Calculated properties

[HSE06 hybrid DFT] tetragonal scheelite lutetium niobate, +2.4% biaxial strain parallel to (001): calculated smallest direct gap = 5.535 eV, mean in-plane stress, positive in tension = 7.585 GPa
[DFT-LDA] Au₃FeTi₄ in P4/mmm, tetragonal, +1.5% biaxial strain parallel to (110): density of states within about 0.2 eV of the Fermi level = 1.180 states/eV per atom
[PBEsol+DMFT] CuCo₃Cr₂ in P4/mmm, tetragonal, with the lattice vectors of Cr₂Rh₃Cu: largest lasting moment of a d shell in the paramagnet = 0.848 μB, largest instantaneous moment of a d shell = 2.329 μB, mass enhancement of the quasiparticles = 1.919
[r²SCAN+SOC] CrO in P-62m (remark: not the ground state): density of states within about 0.2 eV of the Fermi level = 0.554 states/eV per atom, largest spin moment on one atom = 3.646 μB, largest orbital moment on one atom, in size = 0.058 μB